DFT results

## cubic Se4SnSr3 (Pm-3m, no. 221)
r²SCAN+rVV10 results
ΔEf: -1.9 eV per atom

## trigonal Fe7NiScTa3 (P3m1, no. 156)
r2SCAN results
G-modulus: 87 GPa
modulus of elasticity: 223 GPa

## orthorhombic GaNO6Zn2 (Pbca, no. 61)
r²SCAN+rVV10 results
theoretical direct gap Eg^dir: 3.14 eV

## cubic F3Mg3N (Pm-3m, no. 221)
r2SCAN results
compression modulus: 120 GPa

## CuInO(AsO4) (P-1)
r²SCAN+rVV10 results
max. atomic moment: 0.69 μB
volume magnetization μ0M: 0.00 T
energy advantage of parallel spin alignment over the best alternative arrangement: -2 meV per magnetic atom

## CuHf2O5 (Pnma)
r2SCAN results
net magnetic moment μ: 0.0 μB/atom

## trigonal Co2O6V (P-31m, no. 162), double counting: fixed, bands: pbesol, kelvin: 600
PBEsol+DMFT at 600 K with a fixed double counting, paramagnetic results
DMFT bandgap Eg in the PM phase: 0.0 eV
DMFT mass enhancement 1/Z: 1.47
Sommerfeld parameter γ per f.u. in dynamical mean-field theory (DMFT): 41.8 mJ/(mol K²)
DMFT long-time local moment along one axis in the paramagnetic state, maximum over sites: 0.36 μB
largest DMFT instantaneous local moment m_inst along the spin quantisation axis: 1.52 μB

## monoclinic F6NbZn (P2_1/c, no. 14)
r2SCAN results
volume per atom: 14 Å³ per atom